Calculated properties

compound, symmetry, case, functional, remark, result
Ta3NiPt, Fmm2, -, EAM (force field), -, highest zone-centre vibration of the computed cell 192.9 cm⁻¹; energy of mixing from Ta3Ni2 and Ta3Pt2 in the I4/mmm structure -23.50 meV/atom
ordered Cd0.25Hg0.75Se, "Cm, no. 8", -, r2SCAN, -, highest zone-centre vibration of the computed cell 177.9 cm⁻¹; energy of mixing from CdSe and HgSe in the P63mc structure 3.111 meV/atom
ordered In0.5Al0.5Se, "C2/c, no. 15", -, MACE-MPA-0 (machine-learned potential), -, highest zone-centre vibration of the computed cell 380.9 cm⁻¹
ordered Rb0.5Na0.5AgSeTe2, "C2, no. 5", -, PBEsol, -, highest zone-centre vibration of the computed cell 169.1 cm⁻¹
chalcopyrite CdGeAs2, I-42d, -, PBEsol, -, highest zone-centre vibration of the computed cell 258.5 cm⁻¹
GeCSi6, "Pm, no. 6", -, PET-OMat-S (machine-learned potential), -, highest zone-centre vibration of the computed cell 674.5 cm⁻¹; energy of mixing from GeSi3 and CSi3 in the P2/m structure 17.95 meV/atom
ordered K1.5Li0.5O, "Pn-3m, no. 224", -, LDA, -, highest zone-centre vibration of the computed cell 385.1 cm⁻¹
ordered Ca3Si0.5Ge0.5O, "Imm2, no. 44", -, SevenNet-0 (machine-learned potential), -, highest zone-centre vibration of the computed cell 322.9 cm⁻¹; energy of mixing from Ca3SiO and Ca3GeO in the Imma structure -2.005 meV/atom
spinel CdGa2O4, Fd-3m, -, r2SCAN, -, highest zone-centre vibration of the computed cell 719.8 cm⁻¹
NaCuHgSnSSe3, P1, -, r2SCAN, -, highest zone-centre vibration of the computed cell 317.0 cm⁻¹; energy of mixing from Na2HgSnSSe3 and Cu2HgSnSSe3 in the Cm structure 12.79 meV/atom
Hg2SbPO4I2, "Pm, no. 6", -, r2SCAN+D3(BJ), -, highest zone-centre vibration of the computed cell 818.0 cm⁻¹
ordered In0.5Al0.25Ga0.25P0.75As0.25, "Cm, no. 8", -, PBEsol, -, highest zone-centre vibration of the computed cell 396.9 cm⁻¹; energy of mixing from In2Ga2P3As and In2Al2P3As in the Cmm2 structure 1.031 meV/atom
KAgZn3S3O, "Cm, no. 8", -, HSE06, -, highest zone-centre vibration of the computed cell 514.9 cm⁻¹
chalcopyrite lithium indium ditelluride, "I-42d, no. 122", -, LDA, -, highest zone-centre vibration of the computed cell 358.4 cm⁻¹
KMgAs, "P4/nmm, no. 129", -, r2SCAN, -, highest zone-centre vibration of the computed cell 301.7 cm⁻¹
Ca2Ir2Ag, Immm, -, MACE-MPA-0 (machine-learned potential), -, highest zone-centre vibration of the computed cell 200.8 cm⁻¹
SrCaBi2B2S8, Cm, -, r2SCAN, -, highest zone-centre vibration of the computed cell 884.1 cm⁻¹
ordered Al2Hf0.5Zr0.5N2, "P2/m, no. 10", -, BEEF-vdW, "doubtful: the k-mesh, or the interpolation on it, may be too coarse", highest zone-centre vibration of the computed cell 608.2 cm⁻¹
CaMgGe, P4/nmm, -, PBEsol, -, highest zone-centre vibration of the computed cell 303.8 cm⁻¹
zinc blende Sn0.5Ge0.5, -, -, HISS, -, highest zone-centre vibration of the computed cell 252.8 cm⁻¹
ordered GaAlTe0.5Se2.5, "P1, no. 1", -, HSE06, -, highest zone-centre vibration of the computed cell 412.5 cm⁻¹; energy of mixing from GaAlSe3 and GaAlTe3 in the Cc structure 0.115 meV/atom
zinc blende tin monocarbide, "F-43m, no. 216", -, r2SCAN, -, highest zone-centre vibration of the computed cell 647.8 cm⁻¹
BaCa2SrTaNbO9, P3m1, -, PBEsol, -, highest zone-centre vibration of the computed cell 866.8 cm⁻¹
silver chromium dioxide (AgCrO2), "Cmcm, no. 63", -, r2SCAN, -, highest zone-centre vibration of the computed cell 669.3 cm⁻¹; largest spin moment on one atom 2.545 μB
ordered Mg0.25Cd0.75Se0.25S0.75, "Amm2, no. 38", -, HSE06, -, highest zone-centre vibration of the computed cell 305.0 cm⁻¹
Cs2K2BeBi2, "R3m, no. 160", -, HSE06, -, highest zone-centre vibration of the computed cell 652.4 cm⁻¹; energy of mixing from Cs4BeBi2 and K4BeBi2 in the R-3m structure 16.45 meV/atom
CsBiS2, "R3m, no. 160", -, PBEsol, -, highest zone-centre vibration of the computed cell 248.5 cm⁻¹
SrCu3S2O2, "Amm2, no. 38", -, MACE-MPA-0 (machine-learned potential), -, highest zone-centre vibration of the computed cell 380.8 cm⁻¹
CaIn2Si2, "C2/m, no. 12", -, PET-MAD-S 1.6 (machine-learned potential), -, highest zone-centre vibration of the computed cell 305.2 cm⁻¹
Na2HOBr, "P2_1/m, no. 11", -, r2SCAN+D3(BJ), -, highest zone-centre vibration of the computed cell 3767 cm⁻¹
Mn3ZnS2Te2, "Pm, no. 6", under +1.2% shear between [001] and [010], MACE-MPA-0 (machine-learned potential), -, highest zone-centre vibration of the computed cell 278.6 cm⁻¹
Sr3SSe2, "Immm, no. 71", -, PBEsol, -, highest zone-centre vibration of the computed cell 211.9 cm⁻¹